Calculated properties

When the band of the symmetric Mo-Si stretch of SiH bonded to three Mo (one mode per cell) at the reacting site after the step SiH3(NiPr2) → SiH3* + NiPr2* on pristine Mo(110) slab (in-plane cell area of 1.1 nm²) is calculated with GGA-PBEsol (remark: not checked against measurements; the product may have lower forms), the IR intensity per cell with the field normal to the surface is 0.7 km/mol.
We ran HSE06 on Ag on Zn's site next to S on O's site in wurtzite ZnO (space group P63mc) (charge 0, spin 1/2, about C3v symmetry, nucleus: O with 4 Zn at 1.96 to 1.98 Å, 5.41 Å from the atom with the most spin, mean of 3 alike) and found that its integrated p spin density inside the atomic PAW sphere is 0.012 electrons.
We ran HSE06 on r2SCAN geometries on an In atom (with a share of the trapped electrons; neighbours O at 2.12, 2.14, 2.20, 2.24 and 2.36 Å; nearest metal Ga at 3.08 Å; 2.83 Å from the defect) at interstitial H (charge -1; as a hydroxyl; nearest metals In at 2.5 Å, Ga at 2.7 Å, In at 2.8 Å, In at 2.8 Å and Ga at 2.9 Å) in amorphous In-Ga-O with In:Ga = 2:1 (remark: such values missed their lab check, which had only other elements; a learned potential made the glass; it may ionize in a larger cell; metals trap two of the electrons, and in HSE06 such forms are almost never as stable as charge +1; includes a lasting rearrangement of the glass) and found that its ¹¹⁵In nuclear quadrupole coupling constant (C_Q) is 228 MHz and its quadrupolar asymmetry parameter η$_Q$ is 0.78.
When a $\mathrm{N_{C}}$-$\mathrm{C_{Si}}$ pair in 4H-carborundum (4H polytype, charge 0, Cs symmetry, atom: the defect's N, with 3 Si as neighbours) is calculated with r²SCAN, the maximum eigenvalue of the atom's 3×3 on-site Hessian block (all other atoms frozen) is 30.3 eV/Å², the on-site force constant along the intermediate principal axis (all other atoms fixed) is 29.5 eV/Å² and the self-force constant along the softest principal axis with the rest of the lattice frozen is 10.7 eV/Å².
We ran DD-PBE0 on HSE06 geometries on Ge on Al's site next to O on N's site in wurtzite AlN (space group P63mc) (charge +1, spin 1/2, about Cs symmetry, nucleus: Al with 4 N at 1.87 to 1.90 Å, 3.09 Å from the atom with the most spin, mean of 2 alike) (remark: this charge is never the stable one; the isotropic part lacks core polarization) and found that its isotropic hyperfine parameter a for ²⁷Al is 21.3 MHz and its ²⁷Al dipolar hyperfine coupling b (A$_∥$ = a$_{iso}$ + 2b) is 1.57 MHz.
We ran r2SCAN+rVV10 on an individual palladium adatom on the surface of monolayer 1T-SnS$_2$ and found that its shortest distance to an S atom at the transition state of the lowest-barrier hop is 2.33 Å, its h$_{TS}$ of the easiest hop (zero at the clean surface's outermost atom) is 1.04 Å, its Bader charge at the saddle point for the most favorable hop is 0.17 e and its magnitude of the Hirshfeld atomic spin population N↑ − N↓ of the adatom at the easiest hop's saddle point is 0.00 μB.
We ran r2SCAN with HSE06 band edges on the $\mathrm{Bi_{Ga}}$ defect in gallium monophosphide (under the most favourable growth conditions for the dopant, Δμ_Bi = 0 eV and Δμ_Ga = -1.05 eV relative to the elemental phases) (remark: not checked against measurements) and found that its defect formation enthalpy with the Fermi energy at midgap is 2.15 eV.
When an In atom (bonded to 5 O; to 6 O without the defect; 2.17 Å from the defect) at an O vacancy (charge +2; the missing O was bonded to 4 In; nearest metals In at 2.2 Å, In at 2.4 Å, In at 2.5 Å, In at 2.7 Å and In at 3.6 Å) in amorphous 4:1:1 indium-gallium-zinc oxide is calculated with r²SCAN (remark: not checked against measurements; a learned potential made the glass; without the cell's charged background, about 0.2 eV higher per unit of positive charge; with the core hole its sign may differ), the In 1s binding energy shift without final-state effects, relative to the In average in the defect-free film is 0.76 eV and the initial-state In 1s core-level binding energy shift relative to the same atom in the defect-free structure is 0.40 eV.
We ran transition-state theory on RPBE with r2SCAN+rVV10's prefactor on Os/Ru(0001) (single adatom) (remark: the same calculation in r2SCAN+rVV10 missed its lab check on barriers) and found that its jump rate per path along the easiest diffusion direction at 25 °C is 37 s⁻¹, its jump rate per path along the easiest diffusion direction at 100 °C is 5900 s⁻¹, its jump rate per path along the easiest diffusion direction at 250 °C is 1.9e+06 s⁻¹ and its jump rate per path along the easiest diffusion direction at 400 °C is 4.8e+07 s⁻¹.
We ran HSE06 on Na on Mg's site next to Na on Mg's site in MgO (space group Fm-3m) (charge -1, spin 1/2, about C2v symmetry, nucleus: Mg with 6 O at 2.07 to 2.19 Å, 2.19 Å from the atom with the most spin, mean of 2 alike) (remark: HSE06, which gave the structure, may spread the hole too far) and found that its ²⁵Mg nuclear quadrupole coupling constant is 4.24 MHz, its electric field gradient asymmetry parameter is 0.02, its local spin population from Voronoi analysis is -0.004 electrons, its l = 0 projected spin population in the atom's PAW sphere is -0.001 electrons and its integrated p spin density inside the atomic PAW sphere is -0.001 electrons.
When an O atom (bonded to 1 Ga and 2 Zn at 1.84 to 1.94 Å) (the lower in coupling of 2 such) in amorphous Ga-Zn-O with Ga:Zn = 1:2 (quenched, defect-free, sample ID 5) is calculated with HSE06 on r2SCAN geometries (remark: such values missed their lab check; a learned potential made the glass), the C_Q (e²qQ/h) of ¹⁷O is 5.53 MHz.
We ran r²SCAN on interstitial Os ($\mathrm{Os_{i}}$) diffusion in rhodium monosilicide (space group Pnma) (c > a > b) and found that its QTAIM charge of Os in the ground-state configuration is -1.09 e, its local magnetic moment on Os in the most stable configuration is 0 μB, its ΔV$_{rel}$ (ground state) is 20.5 Å³, its shortest Os-Si distance in the lowest-energy state is 2.40 Å and its shortest Os-Rh distance in the lowest-energy state is 2.62 Å.
When an F atom (bonded to S, and to Al of the surface) of intact adsorbed SF4 on clean α-Al$_2$O$_3$(0001) surface (θ = 0.73 nm⁻²) is calculated with r2SCAN on r2SCAN+rVV10 geometries (remark: partly dissociated, with a bond stretched by over 18%; at best metastable, as a reacted form is lower), the Bader charge on F in the ground state is -0.67 e.
When an O atom (neighbours Zn at 1.98 Å (which has 4 O), In at 2.15 Å (6 O), In at 2.40 Å (6 O), In at 2.40 Å (5 O)) in a-InGaZnO$_4$ (low density, 5.53 g/cc) (defect-free, melt-quenched sample 6, broadened by 1 eV, energy scale aligned to the experimental peak of ZnO) is calculated with LAK with a full core hole on r2SCAN geometries (remark: such values missed their lab check; a learned potential made the glass), the oxygen K-edge XAS onset (0.25 Mb cross-section threshold) is 531.05 eV, the O K-edge XAS intensity-weighted average energy (IWAE, 528–548 eV) is 538.15 eV, the 1st peak energy in O K-XANES (of 3 peaks) is 532.5 eV, the photon energy of O K-edge absorption peak 2 of 3 is 538.4 eV and the energy position of peak 3 of 3 in the O K-edge absorption spectrum is 541.1 eV.
We ran B3LYP-D4/C-PCM on the third intermediate in the aqueous cleavage of the Hf-O bond of Hf(OH)3-OTi(OH)3 (a cluster model of doped or mixed HfO2) by H2O2 (keeping its O-O bond) (3 further explicit waters, etchant at 1 mol/L, a path on which the metal first binds the new group; at this point: with the bond whole and a new group other than water on the metal) and found that its d(Hf–O) for the bond to the leaving group is 2.210 Å.
When Ruddlesden-Popper Sr5Ti4O13 with 4 Ba for Sr in 2 formula units (lowest arrangement found, stress-free, space group Fmm2) is calculated with r2SCAN+rVV10 (remark: not checked against measurements), the average Sr bond length is 2.686 Å, the smallest nearest-neighbor distance around Sr is 2.469 Å, the effective coordination number (ECoN) of Sr is 9.6, the maximum strontium offset with respect to its site in the ideal structure is 0.06 Å, the average Ba bond length is 2.818 Å and the smallest nearest-neighbor distance around Ba is 2.762 Å.
When a Ga dangling bond (backed by three N) with added NH2 near the interface of SiO2 on the polar faces of Al0.25Ga0.75N (0.6 Å into the Al0.25Ga0.75N from interface 1, the metal face, (0001), of Al0.25Ga0.75N against SiO2) is calculated with HSE06 (remark: one site in one model; the passivant also bonds to other atoms; its depth differs with its charge), the net magnetic moment (spin only) in charge state +2 is 0.00 μB.
When an ordered monolayer of C6H6O (R-OH → RO* + ½ H2, R = phenyl) on pristine (111) facet of Pt (packing density 3.75 molecules/nm², 1 per supercell) is calculated with r2SCAN+rVV10 on rev-vdW-DF2 geometries (remark: this kind of calculation missed its lab check; such changes were mostly too negative), the overlayer-induced change in work function ΔW is -2.01 eV.
When a $\mathrm{Zn_{Ga}}$-$\mathrm{Ge_{Ga}}$ pair in monoclinic gallium sesquioxide (charge 0, on the Ga site with 4 O at 1.84 to 1.87 Å, atom: Ge with 4 O at 1.74 to 1.79 Å, part of the defect) is calculated with r²SCAN, the ground-state Bader charge of Ge is 2.44 e.
We ran rev-vdW-DF2 on an AP-stacked MgBr$_2$-on-HfSe$_2$ bilayer in the AbC CbA registry (stacking listed bottom to top, anions in uppercase, layers strained to a common in-plane lattice constant) (remark: not checked against measurements) and found that its potential step ΔV (upper minus lower vacuum) is 109.0 mV.
When a free-standing 2.93 nm thick (100) film of TiSi (space group Pnma) (36 atomic layers, both faces Ti-terminated and cut 0.86 Å above the next Si layer) is calculated with PBEsol on rescaled r2SCAN geometries (remark: this method missed its lab check on elements' work functions), the work function is 2.99 eV.
We ran optB86b-vdW on r2SCAN geometries on K diffusion via vacancies in tantalum diboride (space group P6/mmm) (Ta-site substitutional–vacancy pair, vacancy also on the Ta site) (remark: not checked against measurements) and found that its vacancy–solute binding energy, positive for attraction is -0.01 eV.
We ran r2SCAN ΔSCF on an In atom (neighbours O at 2.06, 2.11, 2.13 and 2.17 Å; H at 1.89 Å; nearest metal Zn at 2.99 Å; 1.89 Å from the defect) at an O vacancy holding one H (charge +1; as H on metal; the missing O was bonded to 3 In and 1 Zn; nearest metals In at 2.1 Å, In at 2.2 Å, In at 2.6 Å, Zn at 3.3 Å and In at 3.4 Å) in amorphous In-Zn oxide (In:Zn = 5:1) (remark: not checked against measurements; a learned potential made the glass; without the cell's charged background, about 0.2 eV higher per unit of positive charge) and found that its In 3d core-level binding energy shift relative to the In average in the defect-free film is 0.17 eV.
We ran transition-state theory on PBEsol with r2SCAN+rVV10's prefactor on O/Rh(100) (single adatom) (remark: the same calculation in r2SCAN+rVV10 missed its lab check on barriers) and found that its jump rate per path along the easiest diffusion direction at 25 °C is 2.3e+08 s⁻¹, its jump rate per path along the easiest diffusion direction at 100 °C is 1.5e+09 s⁻¹, its jump rate per path along the easiest diffusion direction at 250 °C is 1.2e+10 s⁻¹ and its jump rate per path along the easiest diffusion direction at 400 °C is 3.9e+10 s⁻¹.
When interstitial H in amorphous In-Sn oxide (In:Sn = 5:1) (mean over sites, Fermi level at the conduction band minimum, against ½H2) is calculated with HISS (remark: a learned potential made the glass; not checked against measurements; some of its traps are shallow in r2SCAN, and may ionise in a larger cell), the defect formation energy E^f[X^q] for q = -1 is 0.70 eV.
When a surface O atom (bonded to H and Ta, and to Al of the adsorbate; 0.8 Å below the adsorbate-free surface's top heavy atom; one of 2 alike) beside the adsorbed product of the step O-H* + AlCl3 → O-AlCl2* + HCl on Ta$_2$O$_5$ (amorphous, 4.7 surface OH per nm²) (θ = 0.79 nm⁻²) is calculated with HSE06 ΔSCF on r2SCAN+rVV10 geometries (remark: its lab check passed, but had no case like this; one small patch, and a learned potential made the glass; the surface is metastable, as it has a lower form; the product may have lower forms), the O 1s core ionization energy (relative to the vacuum level of the surface with no adsorbate, calibrated using one experimental peak) is 536.93 eV and the O 1s binding energy shift relative to the substrate peak is 1.61 eV.
When near-interface W_Si in the Si$_4$O$_5$N$_2$/Si(001) system (1.4 Å into the amorphous Si4O5N2 from interface 2, at a site bonded to 1 N + 3 O, Fermi level at the VBM of Si, against bcc W and Si) is calculated with HISS (remark: one site in one model; includes a wider rearrangement of the stack; a hybrid's energy for a metal is a doubtful reference; not checked against measurements), the E^f (q = +2) is 5.46 eV.
When the reaction Zr(OH)2* + 2 F* → Zr vacancy + ZrF2(OH)2(g) at a top Zr atom (originally bonded to 6 F) on β-ZrF4(100) (1.54 nm² cell) is calculated with RPBE//r2SCAN+rVV10 (remark: not checked against measurements), the energy required for desorption of the etch product is 1.08 eV.
When a single Zr adatom on Ta(110) is calculated with transition-state theory on RPBE with r2SCAN+rVV10's prefactor (remark: the same calculation in r2SCAN+rVV10 missed its lab check on barriers), the jump rate per path along the easiest diffusion direction at 25 °C is 3.1e+07 s⁻¹, the jump rate per path along the easiest diffusion direction at 100 °C is 2.8e+08 s⁻¹, the jump rate per path along the easiest diffusion direction at 250 °C is 3.6e+09 s⁻¹ and the jump rate per path along the easiest diffusion direction at 400 °C is 1.5e+10 s⁻¹.
When a polar o-phase (Pca21) ZrO$_2$ (100) film with 6 layers of metal ions and vacuum on both sides (polar axis ∥ c, uncapped, 1×2 cell, Zr-site Ca doping in the first subsurface cation plane, 1 Ca and 1 O vacancy per 51 Å²) is calculated with one-shot HSE06 on r2SCAN+rVV10 orbitals and geometries (remark: the same calculation in r2SCAN+rVV10 missed its lab check; the doped film is only metastable with the dopants in the middle; includes a rearrangement of a face with the dopants in the middle), the Ca segregation energy relative to the film centre, negative when favourable is -0.511 eV per Ca.
When an O vacancy near the interface of HfO2 on Ge(001) (1.1 Å into the amorphous HfO2 from interface 2, the lower (001) face of Ge against HfO2, at a site bonded to 1 Ge + 1 Hf, Fermi level at the VBM of Ge, against O2 molecules) is calculated with HSE06 (remark: one site in one model; includes a wider rearrangement of the stack; a nearby site is lower; a lower state of another sort isn't counted; not converged with the cell's size; not checked against measurements), the E^f (q = 0) is 2.93 eV.
When a Si atom (in SiH3; bonded to 3 H, and to C of the surface) of reacted SiH4 (split into SiH3 (on C) and H (on C)) on bare (100) face of diamond, reconstructed 2×1 with symmetric dimers (θ = 0.99 nm⁻²) is calculated with r2SCAN on r2SCAN+rVV10 geometries (remark: other products may be lower), the Bader charge on Si in the ground state is 2.61 e, the q$_{Bader}$(Si) with the core hole (hole charge included) is 1.66 e and the ΔN$_{Bader}$ of the adsorbate (core-hole state minus ground state, overestimates charge transfer) is 0.70.